First-principles data

Fe2AsI (R3m), at 6 GPa / LDA / net spin moment 0.2 μ_B/atom
Zr2VS4Se2 (P3m1) / LDA / net spin moment 0.1 μ_B/atom
manganese tribromide (MnBr3) (R-3), spins alternating (0001) planes / HSE06 / net spin moment 0.0 μ_B/atom
NdNiAl2 (Cmcm) / PBEsol (remark: doubtful: the run may have ended in a false, metastable or unconverged electronic or spin state) / net spin moment 0.9 μ_B/atom
Ba2FeTaO6 (P4/mmm), -0.8% biaxial strain in the (001) plane / LDA (remark: not the ground state) / net spin moment 0.4 μ_B/atom
β-manganese monoboride / r2SCAN / net spin moment 1.0 μ_B/atom [experimental value: saturation moment per atom = 0.96 μB (0 K)]
AgSnZnMnSe4 (C2), spins 120° spiral / HISS / net spin moment 0.0 μ_B/atom
Mg2HfZrCo2Ga2 (P-4m2), on the lattice of Mg2HfZrRh2Ga2 / r2SCAN / net spin moment 0.4 μ_B/atom
Hf2FeN (R-3m) / mBEEF / net spin moment 0.3 μ_B/atom
Fe2Au3Ge (P63/mmc) / PBEsol / net spin moment 1.0 μ_B/atom
Ir2VAl (Fm-3m) / vdW-DF-cx / net spin moment 0.4 μ_B/atom
Cr2PdTe6 (P-31m), +1% uniaxial strain along [11-20], other dimensions held / r2SCAN+rVV10 / net spin moment 0.6 μ_B/atom
Ti2VSSe5 (P3m1), on the lattice of Hf2VSSe5 / sX-LDA / net spin moment 0.1 μ_B/atom
Fe13Ge3 (Pm-3m), +3% uniaxial strain along [111] / MS1 / net spin moment 1.8 μ_B/atom
CaMn2C2 (Fddd), spins ferromagnetic / PBEsol / net spin moment 0.3 μ_B/atom
Fe4Pt4Ni (I4/mmm) / HSE06 / net spin moment 1.7 μ_B/atom
Fe3In (P63/mmc), spins parallel / PBEsol / net spin moment 1.7 μ_B/atom
MnCrAl6 (P4/mmm) / TASK / net spin moment 0.6 μ_B/atom
CrRuFeAl (F-43m) / r2SCAN / net spin moment 0.8 μ_B/atom
AlB2-type chromium diboride (P6/mmm) / HSE06 / net spin moment 0.8 μ_B/atom
Ba2IrNiO6 (Fm-3m) / mBEEF / net spin moment 0.5 μ_B/atom
SrCaFe2O4 (I4/mmm) / r2SCAN+SOC / net spin moment 0.9 μ_B/atom
Cr2TaNbC4 (Cmmm) / HSE06 / net spin moment 0.6 μ_B/atom
K2NaUCl6 (Fm-3m) / SOGGA / net spin moment 0.3 μ_B/atom